PET-MAD-S 1.6 (machine-learned potential) run on InGa₄AlP₆ (P3m1) finished: E_f = -0.5 eV per atom